## gallium nitride (GaN), Al$_\text{Ga}$–Ge$_\text{Ga}$ complex, charge state +1
DFT (r2SCAN) results
Q_N (Bader, single atom at r = 3.3 Å from the defect centre): -1.61 e
⟨q$_{Bader}$⟩ over 2 Ga atoms at 3.5 Å from the defect centre: 1.62 e
Q_Ga (Bader, single atom at r = 4.0 Å from the defect centre): 1.62 e
⟨q$_{Bader}$⟩ over 2 Ga atoms at 4.6 Å from the defect centre: 1.62 e

## Ir(111) surface with a 1/4 ML (2×2) oxygen overlayer in fcc hollow sites, N atom (bonded to 3 C and Al) of intact adsorbed AlH3(NMe3), adsorption density 0.98 nm⁻²
r2SCAN on r2SCAN+rVV10 geometries results
remark: at best metastable, as a reacted form is lower
net Bader charge of the nitrogen atom in the ground state: -1.28 e
QTAIM charge of N in the presence of the core hole, including the hole's charge: -1.23 e
Bader electron gain ΔN of the adsorbate in response to core ionization (overestimates the transferred charge): 0.28

## hexagonal lanthanum oxide, Ge$_\text{La}$–N$_\text{O}$ complex, charge 0, on the O site with 4 La at 2.37 to 2.45 Å, atom: N with 1 Ge at 1.80 Å and 3 La at 2.49 to 2.67 Å, part of the defect
DFT (r2SCAN) results
net Bader charge on N in the ground state: -1.66 e

## aluminum nitride (AlN), Ga$_\text{Al}$–Mg$_\text{Al}$ complex, charge -1, atom: N with 2 Al at 1.83 Å, 1 Ga at 1.91 Å and 1 Mg at 2.01 Å, 1.9 Å from the defect
DFT (r2SCAN) results
net Bader charge on N in the ground state: -2.17 e
Bader charge difference Δq of N (defective minus pristine crystal): 0.24 e

## distorted form of the adsorbate-free c-TaN(100) surface, surface N atom (bonded to 2 Ta, and to Si of the adsorbate; 1.2 Å above the adsorbate-free surface's top heavy atom) beside reacted SiCl2 (split into ClSi (on N and Ta) and Cl (on Ta)), adsorption density 0.65 nm⁻²
r2SCAN on r2SCAN+rVV10 geometries results
remark: the thin slab distorts; the surface is metastable, as it has a lower form; includes a rearrangement of the slab; other products may be lower
net Bader charge of the nitrogen atom in the ground state: -1.80 e
QTAIM charge of N in the presence of the core hole, including the hole's charge: -1.49 e